Calculations on an R-type MoS2 homobilayer with AbA BcB stacking (biaxial strain ε = +2%, site order: bottom to top, uppercase = anion) with HSE06 on r²SCAN+rVV10 geometries (remark: not checked against measurements) yield a valence-band splitting Δv(K) between the two highest bands of 60 meV and a difference in mean electrostatic potential at the atomic sites (upper layer minus lower) of -54.7 mV.

With rev-vdW-DF2 with spin-orbit coupling, we obtain for a parallel bilayer of H-MoTe2 in AbA BcB stacking (at -2% biaxial strain, sites lettered from the bottom, anions in capitals) (remark: not checked against measurements) a valence-band splitting Δv(K) between the two highest bands of 59 meV and a difference in mean electrostatic potential at the atomic sites (upper layer minus lower) of -44.4 mV.

Calculations on an R-type WS2 homobilayer with AbA BcB stacking (biaxial strain ε = +1%, site order: bottom to top, uppercase = anion) with HSE06 on r²SCAN+rVV10 geometries (remark: not checked against measurements) yield a valence-band splitting Δv(K) between the two highest bands of 56 meV and a difference in mean electrostatic potential at the atomic sites (upper layer minus lower) of -50.3 mV.